Computed values

[Ir(C3H4N2)(H2O)5]³⁺ in aqueous solution, octahedral, singlet, ligand bound by 1 ring N, protonated at ring N; ligand, in any protonation state: imidazole by ωB97M-V/SMD//B3LYP-D4 with no outer waters -> WBI(Ir–N_ring) 0.55, lowest Ir–O(H2O) WBI 0.30, largest Ir–water Wiberg bond order 0.39